DFT results

Calculations on tetragonal LaAu4Cd3 (P4/mmm, no. 123) with PET-OMat-S (machine-learned potential) yield a lowest optical phonon at the zone centre (negative if imaginary) of -37.94 cm⁻¹. With PET-OMat-S (machine-learned potential), we obtain for tetragonal Nb3Mn2Ag (P4/mmm, no. 123) a lowest optical phonon at the zone centre (negative if imaginary) of 73.13 cm⁻¹. Calculations on ScTaNb (P3m1) with MACE-MPA-0 (machine-learned potential) yield a lowest optical phonon at the zone centre (negative if imaginary) of 83.81 cm⁻¹. With PET-OMat-S (machine-learned potential), we obtain for hexagonal MoFe7 (P-6m2, no. 187) a lowest optical phonon at the zone centre (negative if imaginary) of 120.1 cm⁻¹. With MACE-MPA-0 (machine-learned potential), we obtain for trigonal CuPt4Ag3 (P3m1, no. 156) a lowest optical phonon at the zone centre (negative if imaginary) of 20.30 cm⁻¹. Calculations on tetragonal Hf2CrNi (P4/mmm, no. 123) with GGA-PBEsol yield a lowest optical phonon at the zone centre (negative if imaginary) of 83.51 cm⁻¹. Calculations on cubic Sr2MgSO6 (Fm-3m, no. 225) with SevenNet-0 (machine-learned potential) yield a lowest optical phonon at the zone centre (negative if imaginary) of 73.38 cm⁻¹. Calculations on tetragonal HfTaCoSi2 (I-4m2, no. 119) with GGA-PBEsol yield a lowest optical phonon at the zone centre (negative if imaginary) of -105.7 cm⁻¹. With GGA-PBEsol, we obtain for Cs4BiAsO5 (Cm) a lowest optical phonon at the zone centre (negative if imaginary) of 18.24 cm⁻¹, a mean electronic relative permittivity of 3.461, an onset of strong absorption (10 per μm) of 2.798 eV, a reflectance at 589 nm of 12.92 %, a refractive index at 589 nm of 2.122 and an extinction coefficient at 589 nm of 0.000. Calculations on triclinic C4H5BrN2O (P-1, no. 2) (at a pressure of 4 GPa) with PET-MAD-S 1.6+D3(BJ) (machine-learned potential) yield a lowest optical phonon at the zone centre (negative if imaginary) of 54.84 cm⁻¹. Calculations on orthorhombic Co4PdFe (Pmm2, no. 25) with GGA-PBEsol yield a lowest optical phonon at the zone centre (negative if imaginary) of 90.31 cm⁻¹. With MACE-MPA-0 (machine-learned potential), we obtain for tetragonal HfVCoSi2 (I-4m2, no. 119) a lowest optical phonon at the zone centre (negative if imaginary) of -74.42 cm⁻¹. With DFT-LDA, we obtain for hexagonal AgZn5 (P-62m, no. 189) a lowest optical phonon at the zone centre (negative if imaginary) of 125.7 cm⁻¹. With PET-OMat-S (machine-learned potential), we obtain for tetragonal HfRh (P4/mmm, no. 123) a lowest optical phonon at the zone centre (negative if imaginary) of 131.4 cm⁻¹. With rVV10, we obtain for C14H16Cu2N8S4 (P-1) (at 2 GPa) a lowest optical phonon at the zone centre (negative if imaginary) of 69.33 cm⁻¹. With HSE06+D3(BJ), we obtain for triclinic C17H13F3O5S (P-1, no. 2) (at a pressure of 1 GPa) a lowest optical phonon at the zone centre (negative if imaginary) of 31.93 cm⁻¹.